Simulation summary

Q: What does rSCAN give for SrTaNb2C6 (strontium tantalum niobium carbide) in Cm?
A: The DOS within ~0.4 eV of EF is 0.346 states/eV per atom.

Task: estimate the PBE0 result for a neutral vacant O site (site 2 of 3) in CeOS in P3m1 (36 atoms per supercell).
Answer: theoretical energy separation between the highest filled and lowest empty states 0.844 eV, total spin magnetic moment of the cell 2 μ_B and largest single-site spin moment (m_max) 0.841 μ_B

Task: estimate the revTPSS result for NaAgLi2Se2 (sodium silver lithium selenide) in P-4m2.
Answer: mixing enthalpy with respect to F-43m NaLiSe and F-43m AgLiSe 8.797 meV per atom

Task: estimate the PBEsol+D3 result for the (11-20) facet of AlAs2In2P in P3m1 (4.2 Å thick film) (remark: doubtful: it includes the strain energy of another functional's geometry).
Answer: E_surf 0.69 J/m^2

Task: estimate the SCAN result for a neutral vacant Te site (site 4 of 4) in WMo3Te8 (tungsten molybdenum telluride) in Imm2 (24-atom cell, μi = μi(pure element)) (remark: doubtful: it includes the strain energy of another functional's geometry).
Answer: E_form 2.93 eV

Q: What does DFT-LDA give for Si3H in P-3m1?
A: The mean atomic volume is 17.4 Å³/atom.

Q: What does DFT (PBEsol) give for the (010) surface of CaF2 in Pnma (7.1 Å film)?
A: The CBM depth below vacuum is 1.23 eV.

Q: What does r2SCAN meta-GGA give for a Si atom occupying a P lattice site in SrCuP (strontium copper phosphide) in P63/mmc (1 out of 8)?
A: The ΔE_sub is 1.65 eV.

Q: What does HSE06 hybrid DFT give for the (11-20) facet of F2LuSe2Y in R-3m (8.1 Å thick film)?
A: The theoretical E_gap is 3.24 eV.

Task: estimate the PET-OMat-S (machine-learned potential) result for V3Al3Bi2Sb (vanadium aluminum bismuth antimonide) in C2.
Answer: E_form 0.16 eV atom⁻¹

Q: What does non-SCC DFTB (tight binding) give for the (010) facet of CSi2 in C2/m (9.7 Å thick film)?
A: The E_surf is 1.57 J/m^2.

Q: What does DFT (PBEsol) give for C2SiTi in P-4m2?
A: The density is 3.568 g cm⁻³, the ⟨dNN⟩ is 1.937 Å, the avg. distance from Si to its 4 NNs is 1.910 Å and the avg. distance from Ti to its 4 NNs is 2.018 Å.

Q: What does PBE+D3(BJ) give for a sheet of InGaSe2 in R3m (1 layer)?
A: The energy of cleavage is 0.31 J/m^2.

Q: What does DFT (PBEsol) give for an ultrathin sheet of SSeW in R3m (1L) (remark: doubtful: it includes the strain energy of another functional's geometry)?
A: The E_form is -0.71 eV atom⁻¹.

Q: What does DFT (PBE) give for the (100) facet of HLaS in P4/nmm (16.3 Å thick film)?
A: The IP is 3.66 eV.

Q: What does DFT-LDA give for the (11-20) facet of CsAsF6 (cesium hexafluoroarsenate) in R-3 (11.1 Å thick film)?
A: The CBM depth below vacuum is 4.08 eV.

Q: What does DFT-LDA give for a sheet of TaReS4 in Pm (3 layers) (remark: doubtful)?
A: The CBM depth below vacuum is 4.55 eV.

Task: estimate the r2SCAN meta-GGA result for an ultrathin sheet of PtSTe (remark: doubtful).
Answer: harmonic mean of the directional hole effective masses 1.024 m₀

Q: What does PBE+D3(BJ) give for an ultrathin sheet of Janus PtSSe in P3m1 (3-layer slab) (remark: doubtful)?
A: The E_vac − EF is 5.59 eV.

Q: What does DFT (PBE) give for the (001) facet of InScO3 (indium scandium oxide) in C2/m (13.3 Å thick film)?
A: The E_surf is 0.71 J/m^2.

Task: estimate the GW (G0W0@PBE) result for YAlO3 (yttrium orthoaluminate) in R-3c.
Answer: theoretical E_gap 7.16 eV

Q: What does PET-MAD-S 1.6 (machine-learned potential) give for Rb12IClBr10 in C2/m?
A: The VRH shear modulus G is 11.43 GPa, the polycrystalline Young's modulus (Hill) is 27.76 GPa, the largest normal-mode wavenumber at the simulation cell's Brillouin-zone center is 127.4 cm^-1, the mixing enthalpy with respect to C2/m Rb6ClBr5 and C2/m Rb6IBr5 is -0.289 meV per atom, the Poisson's ratio (Voigt–Reuss–Hill average) is 0.215 and the longitudinal wave speed cL in a polycrystal is 2.859 km/s.

Q: What does DFT (PBE) give for GeSiO4 in Cmmm?
A: The mean atomic volume is 8.9 Å³/atom.

Task: estimate the r2SCAN+D4 result for Al4As3In2P3 in Cm.
Answer: theoretical widest band gap in the vicinity of the Fermi level 1.819 eV and theoretical energy separation between the highest filled and lowest empty states 1.819 eV